According to PBE, EuNa4Si2S6 [C2/m] has an energy of formation of -1.20 eV/atom.

According to HSEsol, CaLu2Se4 [C2/m] has a calculated least direct gap of 2.59 eV, a density of 6.20 g/cm³ and an energy above competing phases of -7 meV/atom. Measurements on CaLu2Se4 (rhombohedral) find a density of 6.1 g/cm³ (X-ray).

At the r2SCAN+U+rVV10 level, V3SBr7 [P3m1] shows a largest atomic moment of 1.80 μB, a magnetisation of 0.25 T and a lead of parallel spins over the best other order of 1 meV per magnetic atom.

According to PBE, Be3LiF7 [R3] has a net moment of 0.00 μB/atom.

At the PBE level, V2ON [R-3m] shows a density of 5.89 g/cm³, an energy above competing phases of 209 meV/atom, a cohesive energy of 6.16 eV/atom and a states at Fermi level of 0.83 per eV per atom.

According to HSE06, BeAg2SiS4 [I-4] has a calculated band gap of 3.39 eV.

At the r2SCAN+D4 level, Au3Br2 [Cmcm] shows a net moment of 0.00 μB/atom.

At the r2SCAN+rVV10 level, hexagonal perovskite RbMgH3 [P63/mmc] shows a volume of 14.1 Å³/atom.

At the r2SCAN level, Ac3NS3 [R3c] shows a density of 6.99 g/cm³, an energy above competing phases of 49 meV/atom and a cohesive energy of 5.70 eV/atom.

According to PBE+U, 2H-BaMnO3 [P63/mmc] has a net moment of 0.00 μB/atom.

At the r2SCANh level, Ti2Ca2SrO7 [I4/mmm] shows an energy of formation of -3.42 eV/atom.

According to HSE06, PbBa2TeO6 [R-3] has a volume of 16.2 Å³/atom.